Calculated properties

formula  system  functional  nearest-neighbour N–Be distance, charge state -1 [Å]  N dopant offset from the lattice site at q = -1 [Å]
α-beryllium oxide  N substitutional on O  DD-RSH-CAM  1.60  0.01